orthorhombic ordered RuCuZn₁.₅Cd₀.₅ (Fmmm), biaxially strained by -1% in the (001) plane by r²SCAN+SOC => density of states within about 0.2 eV of the Fermi level 0.367 states/eV per atom, energy relative to the unstrained cell 2.347 meV/atom, mean in-plane stress, positive in tension -2.910 GPa